Calculated properties

1. Sc7Si2Te2 in Imm2, neutral Sc-site vacancy (V_Sc), 2a site (0, 0, 0), Sc-rich conditions: r2SCAN defect formation enthalpy ΔHf 1.45 eV
2. Nb5Si3 in P63/mcm, dilute Pd solute: r2SCAN (remark: it replaces Nb) ΔH_soln (at solute saturation) 0.73 eV, change in volume on solute incorporation -2.7 Å³ per solute atom
3. monoclinic HfO2 in P21/c, Zr on Hf's site next to Zr on Hf's site: HSE06 binding energy of the complex (Fermi level at the host's own trapped hole's level, positive if bound) 0.00 eV, binding energy of the complex (EF = Ev + Eg/2, positive if bound) 0.00 eV, binding energy of the complex (n-type limit, EF = Ec, positive if bound) 0.00 eV, binding energy of the complex (neutral pair from neutral constituents, positive if bound) 0.00 eV
4. LiNbO3-type MgTiO3(11-20) surface, O termination above O and O: r2SCAN occupied surface-state energy referenced to the valence band top 0.36 eV, average surface stress (fxx + fyy)/2 (positive in tension) 0.8 N/m
5. zinc-blende GaAs in F-43m, vacancy of As next to a vacancy of Ga: HSE06 ε(0/+) − Ev 0.07 eV, Ec − ε(0/+) 1.27 eV, ε(2-/0) − Ev 0.75 eV, Ec − ε(2-/0) 0.60 eV
6. Mo15S19(0001) surface in P63/m, S termination above 3 Mo, 3 S and Mo3S3: r2SCAN work function 5.69 eV
7. PtI3 in C2/c, I-site vacancy (V_I), 8f (0.13, 0.43, 0.14): r2SCAN+rVV10 with HSE06 band edges zero-phonon transition energy for hole capture by the q = -1 defect 0.81 eV, structural relaxation energy after a defect of charge -1 captures a hole 0.29 eV, mean phonon energy of the q → q + 1 hole-capture transition with q = -1 7 meV, lower bound on the Huang–Rhys factor S for hole capture in charge state -1 41.1, classical nonradiative hole-trapping barrier (defect charge -1 before capture) 0.23 eV, luminescence band maximum for radiative capture of a hole by the defect with charge -1 0.52 eV
8. Ba7Al4Sb9(001) surface in Pmmn, Sb termination above Ba, Ba2Sb4, 2 Al and 2 Al: r2SCAN+rVV10 specific surface energy 0.56 J/m²